transition-state theory on rev-vdW-DF2//r2SCAN+rVV10 gives (2,4-dimethylpentadienyl)(ethylcyclopentadienyl)ruthenium adsorbed on a full inhibitor layer of bis(dimethylamino)dimethylsilane (bound by SiMe2(NMe2)2 + H* → SiC4H12N* + C2H7N; 0.7 per nm²) on methylated amorphous SiO2 (a model of SiOCH), with 2.8 Si-CH3 and 1.4 OH per nm² (1.45 nm² cell) (remark: not checked against measurements; one patch of a glass that a learned potential made; the slab may have a lower form; with estimated vibrations) a common logarithm of k$_{des}$ in s⁻¹ for the molecularly adsorbed species leaving intact at 150 °C of 12.4. PBEsol gives Gd-doped layered hexagonal Ga$_{0.75}$Sc$_{0.25}$N (4.17% of cation sites, layers held flat) (cell and ions relaxed to zero stress, single Ga$_{34}$Sc$_{12}$Gd$_{2}$N$_{48}$ SQS cell) (remark: not checked against measurements) an energy relative to the wurtzite phase of 227.0 meV per formula unit.